First-principles data

gaseous ScH⁺, doublet, cation of: scandium monohydride | ωB97X-D3(BJ) | Hirshfeld partial charge on scandium: 1.17 e | Hirshfeld partial charge on hydrogen: -0.17 e | Hirshfeld spin density on Sc: 1.01 | Hirshfeld spin density on H: -0.01
the aqueous half-reaction [RuF3(H2O)3] + e⁻ ⇌ [RuF3(H2O)3]⁻ | PBE0-D3(BJ)/SMD//B3LYP-D4 with no outer waters and a literature proton hydration energy (remark: the same calculation in ωB97M-V/SMD missed its lab check; the method's mean absolute error on like measurements is 0.38 V) | standard redox potential (vs. SHE): -0.99 V
a-InGaZnO4 (cooling rate 270 K/ps), In atom (bonded to 5 O; 2.98 Å from the defect) at interstitial H (charge -1; as a hydroxyl; nearest metals In at 2.6 Å, In at 2.7 Å, Ga at 2.8 Å, In at 2.8 Å and In at 3.0 Å) | DFT-r2SCAN (remark: such values missed their lab check, which had only other elements; a learned potential made the glass; metals trap two of the electrons, and in HSE06 such forms are almost never as stable as charge +1; includes a lasting rearrangement of the glass; the sign means little, as η is near 1) | ¹¹⁵In NMR quadrupolar coupling parameter C_Q: -145 MHz | η (EFG): 0.92
α-Al2O3 in R-3c, interstitial O next to interstitial O, charge +1, spin 1/2, about C1 symmetry, nucleus: O with 1 O at 1.39 Å and 2 Al at 1.80 to 1.83 Å, part of the defect, 2.14 Å from the atom with the most spin | DFT-HSE06 | integrated p spin density inside the atomic PAW sphere: 0.049 electrons
substrate-free HfO2 film with a thickness of 6 cation layers, cut parallel to the (001) plane of the polar Pca21 crystal, polar axis c, with 1 × (3 O replaced by 2 N) on each face per 26 Å² cell, faces named by its polarization as cut | one-shot HSE06 on r2SCAN+rVV10 orbitals and geometries (remark: not checked against measurements; the film left that phase as it relaxed, and what it became depends on the search; rough, as the bare film leaves this phase) | ΔE_rxn for the bare film reacting with NH3 to release H2O, per 3 O exchanged for 2 N (negative = exothermic): 5.268 eV
freestanding (010)-oriented monoclinic ZrO2 (P21/c) thin film with a thickness of 6 cation layers, with 1 × (O replaced by 2 F) on each face per 27 Å² cell | HSE06 on r2SCAN+rVV10 geometries (remark: not checked against measurements; the k-mesh can miss a band edge) | ionisation potential averaged over the two faces: 9.11 eV | E_ea averaged over the two sides: 3.64 eV | calculated band-gap energy (counting any surface states): 5.48 eV
Ge(100)-(2×1), with one OH and one H on each dimer, and every OH on the same side of the row, band of the O-H stretch of OH bonded to Ge (3 modes per cell) at the reacting site before the step O-H* + MoO2Cl2 → O-MoO2Cl* + HCl, 1.3 nm² cell | r2SCAN+rVV10 | mean harmonic wavenumber weighted by IR intensity: 3758 1/cm | anharmonicity-corrected wavenumber (Morse model): 3570 1/cm | ω_harm (D in place of H): 2736 1/cm
alpha-quartz silicon(IV) oxide, vacancy–lithium defect pair (V_Si–Li_i), charge -2, spin 1/2, about C1 symmetry, nucleus: Si with 4 O at 1.59 to 1.65 Å, 3.59 Å from the atom with the most spin | DFT-HSE06 (remark: HSE06, which gave the structure, may spread the hole too far) | spin density integrated over the atom's Voronoi cell: 0.010 electrons | integrated p spin density inside the atomic PAW sphere: 0.004 electrons | N_d↑ − N_d↓ in the atom's PAW sphere: 0.006 electrons
gas-phase oxidative addition of NH3 to Mo(C6H6)(CO)2 to form MoH(C6H6)(NH2)(CO)2 | ωB97X-D3(BJ) | Hirshfeld atomic charge on molybdenum in reactant 1: 0.32 e | separation between the N and H atoms of the second reactant's reacting bond: 1.01 Å | Mayer bond order of the second reactant's reacting nitrogen–hydrogen bond: 1.00 | N Hirshfeld charge (reactant 2): -0.33 e
the reactant complex of the gas-phase reaction Ru(EtCp)(dmpd) + Si(OH)4 → Ru(OSi(OH)3)(dmpd) + EtCpH, singlet; second reactant: a molecular model of a silanol, in a model with no Si-H; surface modeled: silica; EtCpH: 1-ethylcyclopentadiene, dmpd: 2,4-dimethylpentadienyl | ωB97X-D3(BJ) | H–C separation for the bond created by the reaction: 2.63 Å | Mayer bond order for the hydrogen–carbon bond established in the course of the reaction: 0.00
CHCHCHCHCH adsorbed on the Rh (111) facet | rev-vdW-DF2 | net adsorbate charge (Bader partitioning of the electron density): -0.42 e | ΔWF on adsorption, 1.01 nm² per adsorbate: -0.87 eV | wavenumber of the stiffest harmonic adsorbate mode: 3055 1/cm
electron-induced ionization and fragmentation of an isolated Ga(OSiH3) molecule into atomic gallium and a rearranged SiH3O⁺ ion (2 outgoing electrons) | PBE0-D3(BJ)//ωB97X-D3(BJ) (remark: not checked against measurements) | minimum energy thermochemically required for the reaction at 0 K: 11.15 eV
a shorted capacitor of tetragonal (P4mm) PbTiO3 (001) between SrO-ended SrRuO3(001) electrodes, 17 cation planes thick, ending in TiO2, cubic perovskite SrRuO3 strained to fit the film, abrupt single-domain model | PBEsol with a finer k-mesh on r2SCAN+rVV10 geometries (remark: the same calculation in r2SCAN+rVV10 missed its lab check; sensitive to spin; carriers spilled into the film in r2SCAN+rVV10, so barriers and fields reflect a pinned band edge, not the interface; includes any change in the interface's bonding) | n-type SBH difference between polarization states (away from minus toward the electrode): 1.23 eV
Cr(CO)6 adsorbed on bare TiSi2(001), Strukturbericht type C54, coverage 0.64 per nm², intact | r2SCAN+rVV10 (remark: the thin slab distorts; the surface is metastable, as it has a lower form) | Bader net charge on the adsorbed molecule or its fragments: -4.24 e | work function change upon adsorption: 0.94 eV
Mo2N in I41/amd, free-standing 0.64 nm thick (100) film, 3 atomic layers | PBEsol + non-self-consistent spin-orbit coupling on rescaled r2SCAN geometries | electronic density of states at the Fermi energy, N(E_F): 0.857 states/(eV atom)
bare Mo(110) surface, bis(ethylcyclopentadienyl)ruthenium adsorbed on a full inhibitor layer of butylphosphonic acid (bound by BuPO3H2 → PC4H10O3* + ½ H2; 5.9 per nm²), 1.54 nm² cell | transition-state theory on optB88-vdW//r2SCAN+rVV10 (remark: not checked against measurements; with estimated vibrations) | lg(k_des/s⁻¹), molecular desorption, T = 150 °C: 11.4 | lg(k_des/s⁻¹), molecular desorption, T = 250 °C: 12.7
ZnEt2 adsorbed on bare hexagonal La2O3(0001), coverage 0.83 per nm², intact | r2SCAN+rVV10 (remark: not checked against measurements) | adsorption energy (negative if bound): -1.17 eV
TiO2/GeO2 superlattice (rutile phase, (101) stacking), 1 and 1 cation planes in turn, stress-free, space group P21/c | HSE06 on r2SCAN+rVV10 geometries (remark: not checked against measurements) | calculated band-gap energy: 3.25 eV
cubic diamond (carbon), molybdenum interstitial (Mo_i), neutral, 1e20 defects/cm³ | HSE06 (partly with r2SCAN force constants) + T-matrix and Boltzmann transport (remark: the same calculation in r2SCAN missed its lab check; from a small supercell, whose images affect the defect strongly) | lattice thermal conductivity suppression (1 − κ_L/κ_L,0) at 300 K: 83 % | 1/κ_defective − 1/κ_pristine at 300 K: 1.9 m K/kW
elemental silicon-I, tin–hydrogen defect pair (Sn_Si–H_i), charge 0, spin 1/2, about C3v symmetry, nucleus: Si with 4 Si at 2.34 to 2.36 Å and 1 H at 2.69 Å, 3.84 Å from the atom with the most spin, mean of 3 alike | r2SCAN on HSE06 geometries (remark: this charge is never the stable one; sensitive to the k-mesh; rough, as it's sensitive to the k-mesh; the isotropic part lacks core polarization) | Fermi-contact hyperfine coupling a for silicon-29: -33.5 MHz | anisotropic ²⁹Si hyperfine constant b (A∥ = a + 2b): -4.43 MHz
fluorinated bixbyite In2O3(111), with 3.4 F per nm², ligand transfer F* + BCl3 → Cl* + BFCl2, which hands Cl to a top In atom (originally bonded to 3 O and 3 F), 1.78 nm² cell | transition-state theory on ωB97M-V//r2SCAN+rVV10 (remark: r2SCAN+rVV10 missed its lab check on barriers; a higher saddle may lie on the way; a lower path may exist; the barrier may be largely the molecule's release from another site) | log10 k (k in s⁻¹) at 150 °C, starting from the adsorbed state: -3.8 | log10 k (k in s⁻¹) at 250 °C, starting from the adsorbed state: -0.5 | log10 k (k in s⁻¹) at 350 °C, starting from the adsorbed state: 1.7
single Cu adatom on Re(1 ML, pseudomorphic)/Ru(0001) | r2SCAN+rVV10 (remark: the added element's arrangement is assumed) | nearest-neighbour distance to Re at the preferred adsorption site: 2.53 Å | adatom height at the lowest-energy site, relative to the outermost atom of the clean surface: 2.00 Å | q_Bader at the most stable adsorption site: 0.03 e | adatom local spin magnetic moment, magnitude, by Hirshfeld analysis at the energetically most favourable site: 0.00 μ_B | hcp−fcc hollow-site energy difference: -0.061 eV
the reaction Ta(CH2)(CH3)2Cl2* → Ta(CH3)2Cl2* + CH2* on Si-terminated TaSi2(10-12) | rev-vdW-DF2 (remark: the barrier may be far too high, as the path may not begin at the reactant's lowest pose) | stretched Ta-C bond length in the TS geometry (bond breaking): 2.66 Å | absolute value of the transition-state imaginary frequency, frozen slab: 224 1/cm | net adsorbate charge at the transition state from Bader analysis: -1.29 e | ZPE correction to E_a,fwd: 0.02 eV
SiO2 on pseudomorphic Si0.75Ge0.25(110) with the in-plane lattice constant of Si, Si dangling bond (backed by three Si, a centre of the Pb family) with added H near the interface, 0.8 Å into the Si0.75Ge0.25 from interface 2 | DFT-HSE06 (remark: one site in one model) | integrated spin density in charge state 0: 0.00 μ_B
pristine W(110), ordered monolayer of the amine C6H7N (R-NH2 → RNH2*, R = phenyl), 4.04 molecules per nm², 2 per cell | rev-vdW-DF2 | average number of molecule–surface bonds: 3 per molecule | mean molecule–substrate nitrogen–tungsten bond distance: 2.34 Å | mean molecule–substrate carbon–tungsten bond distance: 2.36 Å
amorphous Si3N4 with 4.3 NH2 and 4.3 NH per 100 Å² of surface, reaction [C5H7O2]* + Ru(EtCp)2 → EtCp* + [C5H7O2]Ru(EtCp) (Ru(EtCp)2 = bis(ethylcyclopentadienyl)ruthenium) at a full inhibitor layer of acetylacetone (enol) (bound by Hacac + NH2* → C5H7O2* + NH3; 3.4 per nm²), less one molecule per cell,, 1.16 nm² cell, gas at 10 Pa | transition-state theory on rev-vdW-DF2//r2SCAN+rVV10 (remark: not checked against measurements; from a constrained structure, not a true saddle; its edge-sharing tetrahedra may be unusually reactive; one patch of a glass that a learned potential made; the slab has a lower form; with estimated vibrations) | log k (base 10, k in s⁻¹) for the surface reaction from the adsorbed state at 250 °C: -48.6
cobalt disilicide in No. 225, fluorite-type structure, in uniaxial strain normal to (100), lateral lattice held | RPBE (remark: past the first instability in r2SCAN) | true tensile stress at 27% strain: 27.0 GPa | true tensile stress at 30% strain: 28.2 GPa | true tensile stress at 33% strain: 29.2 GPa | true tensile stress at 36% strain: 30.2 GPa | true tensile stress at 39% strain: 30.8 GPa | true tensile stress at 42% strain: 31.3 GPa
interstitial H in amorphous In-Ga-Zn oxide (In:Ga:Zn = 2:1:2) | HISS (remark: a learned potential made the glass; not checked against measurements; in r2SCAN it would probably ionise first at some sites) | standard deviation of the easiest single hop's barrier height over sites, for H hopping from metal to metal in charge state -1: 0.33 eV
gas-phase reaction InMe2(NiPr2) → InMe2 + NiPr2 | a collision-limit estimate on ωB97M-V//PBE0-D3(BJ) (remark: not checked against measurements) | log10(k∞,max/s⁻¹) at 200 °C: -8.8 | log10(k∞,max/s⁻¹) at 300 °C: -3.7 | log10(k∞,max/s⁻¹) at 400 °C: -0.2
one oxygen atom substituting for silicon in the uppermost plane of the silicon-terminated (112) face of tetragonal MoSi2, O relaxes off the site | rev-vdW-DF2 (remark: this method missed its lab check on pure metals) | substitution energy of O for Si (O referenced to gas-phase H2O minus H2, Si to solid Si): 0.08 eV | solute segregation energy (zero at the corresponding site 4.4 Å deep, negative where this site is more stable): -3.32 eV
3C-SiC in F-43m, K on C's site, charge +3, no free-carrier scattering, 1e20 defects/cm³ | r2SCAN + T-matrix and Boltzmann transport (remark: this method missed its lab check on dopants that give free carriers; the defect's scattering is probably a little low; may not be converged in the phonon mesh) | phonon thermal conductivity at 200 K: 275 W m-1 K-1 | phonon thermal conductivity at 400 K: 167 W m-1 K-1 | phonon thermal conductivity at 600 K: 122 W m-1 K-1
the aqueous equilibrium [Ru(H2O)6]³⁺ + NH3 ⇌ [Ru(NH3)(H2O)5]³⁺ + H2O | ωB97M-V/SMD//B3LYP-D4 with 12 explicit outer waters (remark: this method missed its lab check; the method's mean absolute error on like measurements is 1.8 log units) | log₁₀ K_bind (25 °C): 10.5 | standard free energy of reaction (ΔG°_r, 25 °C): -59.9 kJ/mol